Calculated properties

r²SCAN predicts that amorphous InGaZnO4 (remark: a learned potential made the glass) has a fraction of 4-fold coordinated Ga atoms of 69 %, a fraction of 5-fold coordinated Ga atoms of 28 % and a fraction of 6-fold coordinated Ga atoms of 3 %.
r²SCAN gives amorphous indium-gallium-tin oxide with a cation ratio of In:Ga:Sn = 4:1:1 (remark: a learned potential made the glass; not checked against measurements) a fraction of 4-fold coordinated Ga atoms of 48 %, a fraction of 5-fold coordinated Ga atoms of 43 % and a fraction of 6-fold coordinated Ga atoms of 8 %.